| compound | space group | method | remark | maximum zone-center phonon frequency (no LO-TO splitting) [cm^-1] |
|---|---|---|---|---|
| tetragonal Y2ZnAl | P4/mmm | SevenNet-l3i5 (machine-learned potential) | without LO-TO splitting | 237 |
| MgSc2B6 | P6/mmm | PET-OMat-S (machine-learned potential) | without LO-TO splitting | 773 |
| hexagonal Mg4IrPdIn2 | P-6m2 | MACE-MPA-0 (machine-learned potential) | without LO-TO splitting | 287 |
| Mg4Ag3 | I4/mmm | MACE-MPA-0 (machine-learned potential) | without LO-TO splitting | 229 |